calcium- and titanium-codoped wurtzite GaN, with 12.5% and 12.5% of cation sites occupied, respectively (fully relaxed, one Ga36Ca6Ti6N48 SQS, uniform switching through the layered hexagonal (P6_3/mmc) structure) was studied in HSE06 on r2SCAN+rVV10 geometries (remark: not checked against measurements), where its switching barrier equals 311.1 meV per formula unit.